tetragonal In6P3As2Sb (P-4m2), [100], [001] shear strain component = +1.5%
functional: DFT-PBEsol
average nearest-neighbour interatomic distance: 2.595 Å
minimum first-shell distance around Sb: 2.758 Å
longest Sb–neighbour distance in the first coordination sphere: 2.773 Å

trigonal Mo3WS3Se5 (P3m1), (0001) biaxial strain, ε = +0.8%
functional: PBE+D3(BJ)
volume per atom: 19.1 Å³/atom

hcp Mg (P63/mmc), hexagonal close-packed starting structure
functional: EAM (force field)
polycrystalline shear modulus in the Voigt-Reuss-Hill approximation: 18.40 GPa
E_Hill: 47.29 GPa
elastic stiffness c11: 67.34 GPa
elastic stiffness c12: 26.53 GPa
elastic stiffness c13: 16.20 GPa
elastic stiffness c33: 77.25 GPa
experimental value: shear modulus 17 GPa (approximate engineering value), Young's modulus 45 GPa (hcp, 298 K), C11 59.2 GPa (hexagonal, single crystal, 298 K, adiabatic), C12 26.2 GPa (hexagonal, single crystal, 293 K, ultrasonic), C13 21.4 GPa (single crystal), C33 61.35 GPa (hcp, single crystal, 298 K, adiabatic)

GaIn2N3 (Cmcm)
functional: rev-vdW-DF2
volume per atom: 13.8 Å³/atom

tetragonal Ga2InP3 (I-4m2)
functional: DFT-r2SCAN
remark: doubtful: it includes the strain energy of another functional's geometry
E_form: -0.44 eV/atom

cubic Laves phase LaMg2
functional: DFT-r2SCAN
cell length a: 8.783 Å
density: 3.676 g/cc
average nearest-neighbour interatomic distance: 3.284 Å
experimental value: a = 8.77 Å (Cu2Mg type (C15)), density 3.677 g/cm³

tetragonal AlYN2 (I41/amd), P = 9 GPa
functional: DFT-PBE
cell length a: 4.638 Å
lattice parameter c: 8.523 Å
density: 5.212 g/cc
average nearest-neighbour interatomic distance: 2.033 Å
average of the 6 shortest interatomic distances from the Y site: 2.328 Å

orthorhombic Al2B3N4P (Imm2), [001], [100] shear strain component = +3.38%
functional: PW91
remark: doubtful
harmonic mean of the directional hole effective masses: 0.428 m₀